Simulation summary

cubic GaTa4Se4S4 (F-43m) / GGA-PBEsol / N(E) within ~0.4 eV of E_F 0.517 states/eV per atom / largest normal-mode wavenumber at the simulation cell's Brillouin-zone center 403.5 cm⁻¹
MgNaRbO2, film, in (001) orientation,, about 9 Å thick, orientation given in the ordered crystal's axes, with cesium in place of the outermost rubidium / r²SCAN / calculated energy band gap 2.02 eV
rhombohedral Bi2CuCs5 (R-3m), (11-20) facet, slab thickness = 16.1 Å / HSE / mean distance to the closest neighbouring atom 3.348 Å / distance between the top and bottom atomic planes of the slab 14.27 Å / minimum interatomic distance 2.592 Å
tetragonal AgBO2 (silver metaborate) (I-42d) / SevenNet-l3i5 (machine-learned potential) / second-order elastic constant C44 84.79 GPa / Hill-averaged Poisson ratio 0.337 / speed of sound (longitudinal, polycrystalline) 6.859 km/s / transverse wave speed c_T in a polycrystalline solid 3.401 km/s / Debye characteristic temperature from elastic data 535.7 K
tetragonal CuAg4 (I4/m), (100) facet, slab thickness = 9.5 Å / GGA-PBEsol / vacuum work function 4.21 eV
In2STe2 (Imm2), (100) surface, 6.5 Å film / HSE / surface energy σ 0.32 J m⁻²
hexagonal AlFe3Sc2 (P6_3/mmc) / PBEsol+SOC / magnetic moment 0.54 μ_B/atom
monoclinic BiAgCa2S4 (P2/m) / GGA-PBEsol / mean atomic volume 22.2 A^3/atom
trigonal Sn2TaS4Se2 (P-3m1), neutral vacant Ta site, cell size N_atoms = 36 / r²SCAN+D3(BJ)-ATM+SOC / N(E) within ~0.4 eV of E_F 0.268 states/eV per atom
Mn3Co4Ni5 (Amm2), neutral Mn-on-Co antisite (next to 2 Co, 4 Mn and 6 Ni), 24-atom cell / GGA-PBEsol (remark: doubtful) / N(E) within ~0.4 eV of E_F 1.291 states/eV per atom / spin polarization near E_F 25.70 % / net spin magnetic moment per cell 20.61 μ_B / maximum site-projected spin moment 2.567 μ_B
MgZrRhNi (F-43m), neutral Rh-on-Zr antisite, 32-atom cell, from the pure elements / AM05 / defect formation energy 1.51 eV
monoclinic MgCa5S6 (C2/m), (010) facet, slab thickness = 17.7 Å / GGA-PBEsol / EA 2.23 eV
orthorhombic PdLa3 (Cmcm), neutral La self-interstitial, 24-atom host supercell, Pd-rich regime / DFT-LDA (remark: doubtful: it includes the strain energy of another functional's geometry) / defect formation energy 1.07 eV
Sn3GeS2Se6 (P3m1), neutral S-on-Se antisite (site 2 of 6), 36-atom cell / HSE06+D3(BJ) / calculated largest energy gap near the Fermi level 0.687 eV / calculated electronic gap between occupied and empty levels 0.687 eV
tetragonal Pd9Nb2Y (I4/mmm) / AM05 / N(E) within ~0.4 eV of E_F 0.475 states/eV per atom
tetragonal Zn5Sc4Sr (P4/mmm), (110) facet, slab thickness = 9.6 Å / r²SCAN / mean distance to the closest neighbouring atom 2.859 Å / distance between the top and bottom atomic planes of the slab 8.820 Å / minimum interatomic distance 2.695 Å
cubic BiZr6Sb (Pm-3), neutral Bi-on-Sb antisite, cell size N_atoms = 32 / r²SCAN / N(E) within ~0.4 eV of E_F 1.234 states/eV per atom
hexagonal Au2ScMg (P6_3/mmc) / GGA-PBEsol / N(E) within ~0.4 eV of E_F 0.560 states/eV per atom
tetragonal ordered Sn0.2Ge0.8 (I4_1/a), (100) facet, 9.2 Å thick hydrogen-passivated film / GGA-PBEsol / surface formation energy with respect to the bulk and H2 molecules 0.423 J m⁻²
cubic Cu3MgO4 (Pm-3m) / GGA-PBEsol / transverse wave speed c_T in a polycrystalline solid 3.181 km/s / Debye characteristic temperature from elastic data 509.3 K
Na2MnSnSe4 (P-4), neutral Na-on-Mn antisite, 32-atom cell / r²SCAN+rVV10 / net spin magnetic moment per cell 4 μ_B / maximum site-projected spin moment 4.395 μ_B
orthorhombic IrMoSi (Pnma), Ga atom occupying a Si lattice site, site fraction 1/8 / r²SCAN / N(E) within ~0.4 eV of E_F 0.648 states/eV per atom
tetragonal Zn2NbTi (P4/mmm), neutral vacant Nb site, cell size N_atoms = 32 / DFT-LDA / N(E) within ~0.4 eV of E_F 0.812 states/eV per atom
tetragonal PdHf2Ge2 (P4/mbm), In atom occupying a Ge lattice site, site fraction 1/12 / HSE / N(E) within ~0.4 eV of E_F 0.306 states/eV per atom
La2Zn7Ga (P-4m2), neutral Zn vacancy (site 5 of 5), 30-atom cell, from the pure elements / OFR2 (remark: doubtful: it includes the strain energy of another functional's geometry) / defect formation energy 1.42 eV
PNO (I212121), Sb substituting for P, 1 in 12 / GGA-PBEsol (remark: doubtful: the cell isn't fully relaxed) / substitution energy E_sub 3.95 eV
orthorhombic NiCoTi2Si2 (Pmc2_1), (010) facet, slab thickness = 20.7 Å / r²SCAN+rVV10 / vacuum work function 3.78 eV
CaFAt (P4/nmm), sheet, 3 layers / r²SCAN+D3(BJ) / ionization potential 6.01 eV
tetragonal CuWTi2 (P4/mmm), neutral vacant W site, cell size N_atoms = 32 / HSE / N(E) within ~0.4 eV of E_F 0.800 states/eV per atom
monoclinic Eu2CN2Cl2 (C2/m), (100) facet, slab thickness = 9.4 Å / r²SCAN / ionization potential 1.75 eV
orthorhombic Sr2SiO4 (strontium orthosilicate) (Fddd), (001) facet, slab thickness = 16.1 Å / HSE / calculated energy band gap 4.98 eV
tetragonal Al3Rh2Nb (P4/mmm), (110) facet, slab thickness = 6.2 Å / rev-vdW-DF2 / vacuum work function 4.68 eV